Computed values

DFT-PBEsol gives the (0 1 0) facet of HfTa2ZrNbC5 (#44) (6.8 Å thick film) an E_vac − EF of 3.54 eV. revPBE gives the (0 0 1) facet of rock-salt indium mononitride (7.0 Å thick film) (remark: doubtful) an E_vac − EF of 4.06 eV. DFT (LDA) gives CsCl (caesium chloride) (#221) a cell length a of 3.975 Å, a mass per unit volume of 4.451 g/cm^3, a mean NN distance of 3.443 Å and an average distance from Cs to its 8 nearest neighbors of 3.443 Å. In the lab, CsCl (Pm-3m) shows a = 4.11 Å (CsCl type) and a density of 3.988 g/cm³ (single crystal, 298 K). DFT-PBEsol predicts that F at the O position (FO) (site 1 of 2) in GaAlO3 (#155) (dopant: F, 16.7%) has a cell length a of 5.047 Å, a c of 13.51 Å, an average bond length at the dopant site (4 nearest neighbors) of 2.166 Å and a volumetric strain based on volume per atom of 8.368 %.